Calculated properties

We ran r²SCAN+rVV10 on the reaction SnH2* → SnH* + H* (decomposition of an adsorbed fragment; the group's H moves to a surface Ge atom that is bonded to its site) bridging neighbouring atoms of two dimers in one row (Ge and Ge) on Si(001)-2×1 surface terminated by a top layer of Ge, otherwise free of adsorbates (calculated in a cell of 2.36 square nanometers) (remark: the reference surface relaxed to a lower form) and found that its d_H–Ge (newly formed bond, final state) is 1.54 angstrom.